Formula	Space group	Functional	Remark	Result	experimental value
Ce2Ni5B4	#12	DFT-r2SCAN	-	largest site-resolved magnetic moment 0.64 μ_B; magnetic polarization J 0.00 T; Fermi-level spin polarization magnitude 0.00 %; lowest energy among non-FM spin configurations, referenced to FM -21 meV per magnetic atom	-
double perovskite Ba2YMoO6	-	DFT-r2SCAN	-	largest site-resolved magnetic moment 0.52 μ_B; magnetic polarization J 0.08 T; Fermi-level spin polarization magnitude 100 %; lowest energy among non-FM spin configurations, referenced to FM 25 meV per magnetic atom	-
Ba4TiIrO8	#65	DFT-r2SCAN	-	largest site-resolved magnetic moment 0.45 μ_B; magnetic polarization J 0.00 T; lowest energy among non-FM spin configurations, referenced to FM -1 meV per magnetic atom	-
tetragonal Sr2FeReO6	-	DFT-r2SCAN	-	largest site-resolved magnetic moment 3.73 μ_B; magnetic polarization J 0.29 T; Fermi-level spin polarization magnitude 100 %; lowest energy among non-FM spin configurations, referenced to FM 70 meV per magnetic atom	saturation moment per atom 0.27 μB (double perovskite)
Fe5Pd	#65	DFT-r2SCAN	-	largest site-resolved magnetic moment 3.13 μ_B; magnetic polarization J 2.26 T; Fermi-level spin polarization magnitude 55 %; lowest energy among non-FM spin configurations, referenced to FM 95 meV per magnetic atom	-
Cu16Zn8CoSn7Se24S8	#1	DFT-r2SCAN	the magnetic order is undecided	largest site-resolved magnetic moment 2.12 μ_B; magnetic polarization J 0.01 T; Fermi-level spin polarization magnitude 45 %; lowest energy among non-FM spin configurations, referenced to FM 4 meV per magnetic atom	-
V9O17	P-1	r2SCAN+U	the magnetic order is undecided	largest site-resolved magnetic moment 1.36 μ_B; magnetic polarization J 0.49 T; lowest energy among non-FM spin configurations, referenced to FM 3 meV per magnetic atom	-
Gd15YCu16O48	#146	DFT-HSE06	the magnetic order is undecided	largest site-resolved magnetic moment 6.87 μ_B; magnetic polarization J 0.09 T	-
HfTaFe4	#164	DFT-r2SCAN	-	largest site-resolved magnetic moment 2.58 μ_B; magnetic polarization J 1.10 T; Fermi-level spin polarization magnitude 31 %; lowest energy among non-FM spin configurations, referenced to FM 21 meV per magnetic atom	-
La2GaGe2	#71	r2SCAN+rVV10	the magnetic order is undecided	largest site-resolved magnetic moment 0.07 μ_B; magnetic polarization J 0.04 T; Fermi-level spin polarization magnitude 25 %; lowest energy among non-FM spin configurations, referenced to FM 3 meV per magnetic atom	-
MnCdSb	#129	DFT-r2SCAN	-	largest site-resolved magnetic moment 3.97 μ_B; magnetic polarization J 0.00 T; Fermi-level spin polarization magnitude 0.00 %; lowest energy among non-FM spin configurations, referenced to FM -44 meV per magnetic atom	-
MnWN2	Pbcm	DFT-r2SCAN	-	largest site-resolved magnetic moment 3.86 μ_B; magnetic polarization J 0.00 T; lowest energy among non-FM spin configurations, referenced to FM -294 meV per magnetic atom	-